First-principles data

r2SCAN+D3(BJ) gives Sn<sub>7</sub>ZnO<sub>8</sub> [Pmm2, #25] (biaxially strained by -1.5% in the (001) plane) (remark: doubtful) an E<sub>strained</sub> − E<sub>unstrained</sub> of 5.021 meV/atom.
DFT (PBEsol) predicts that K<sub>2</sub>Ag<sub>2</sub>SeTe [P4mm, #99] (+2.4% strain along [001], no Poisson relaxation) has an E<sub>strained</sub> − E<sub>unstrained</sub> of 1.781 meV/atom and a uniaxial normal stress (compression negative) of 0.855 GPa.